NaBeAs (P-6m2) by PET-MAD-S 1.6 (machine-learned potential) => Voigt–Reuss–Hill shear modulus 33.18 GPa, polycrystalline Young's modulus (Hill) 79.81 GPa, C$_{11}$ 159.7 GPa, C$_{12}$ 32.67 GPa, C$_{13}$ 1.59 GPa, C$_{33}$ 63.39 GPa
Li$_8$Cr (I4/mmm, No. 139), on the lattice of CrAu8 by HSEsol => calculated electronic band gap 0.00 eV
SnInAgTe$_3$Se (P1, No. 1) by HSE06 => lowest optical-branch frequency at the BZ center (negative for an imaginary mode) 40.85 cm⁻¹
Sn$_3$ZrSe$_8$ (R$\bar{3}$m, No. 166) by rVV10 => enthalpy of formation -0.50 eV per atom
Cd$_6$Te$_5$Se (Cm, No. 8), +1.5% biaxial strain in the (010) plane by HSE06 => longest Se–X distance (X = first-shell neighbor) 2.734 Å, strain along the (010) plane normal -1.355 %
Mg2CdZn3Te6 (P3m1) by HLE17 => electron effective mass 0.16 m0
Nb$_2$WZrN$_4$ (P3m1, No. 156) by MACE-MPA-0 (machine-learned potential) => V/N 11.1 Å^3/atom
Sc$_6$N$_3$SO$_2$ (C2/m, No. 12) by PBEsol => density of states within about 0.4 eV of the Fermi energy 0.281 states/eV per atom, Voigt–Reuss–Hill shear modulus 121.9 GPa, polycrystalline Young's modulus (Hill) 297.1 GPa, maximum zone-centre vibrational frequency of the computational cell 577.6 cm⁻¹, excess enthalpy over a mechanical mixture of R$\bar{3}$m Sc$_2$NO and R$\bar{3}$m Sc$_2$NS 78.08 meV per atom, Voigt-Reuss-Hill Poisson ratio ν$_{VRH}$ 0.218
TlCu$_4$Mg (F$\bar{4}$3m, No. 216) by r2SCAN+SOC => enthalpy of formation 0.00 eV per atom
MgBaSe$_2$O$_6$ (R$\bar{3}$, No. 148) by r2SCAN+D3(BJ) => electron effective mass 1.64 m0
Mo$_2$Ti (Cmmm, No. 65) by PBEsol => V/N 15.3 Å^3/atom
CNH6F (R3m), +1.5% biaxial strain in the (0001) plane, other dimensions held by rVV10 => ΔE vs. the undeformed cell 0.772 meV per atom, average in-plane stress (tensile positive) 0.962 GPa